DFT results

PET-OMat-S (machine-learned potential) gives Fe2Pd3 [I4/mmm, No. 139] a C11 of 144.2 GPa, a C12 of 183.1 GPa, a C13 of 144.7 GPa, a C33 of 182.5 GPa and a C44 of 74.99 GPa.